DFT results

Formula; System; Functional; Remark; Result
Y + Lu system (two neutral atoms in free space); lowest electronic state found, relative to the separated-atom limit; scalar-relativistic LDA; not checked against measurements; "interaction energy (2.4 Å apart) -1.246 eV; interaction energy (2.6 Å apart) -1.829 eV"
a-InGaZnO4 model prepared by cooling at 270 K/ps; "O atom (bonded to 2 In and 1 Ga; 3.15 Å from the defect) at an O vacancy (charge 0; the missing O was bonded to 2 In, 1 Ga and 1 Zn; nearest metals Zn at 1.8 Å, In at 1.9 Å, In at 2.7 Å, Ga at 3.3 Å and Ga at 3.5 Å)"; DFT-r2SCAN; "not checked against measurements; a learned potential made the glass; includes a lasting rearrangement of the glass; with the core hole its sign may differ"; "initial-state O 1s binding-energy shift (relative to its element's mean in the defect-free film) -0.15 eV; initial-state O 1s binding-energy shift (relative to the same atom without the defect) 0.04 eV"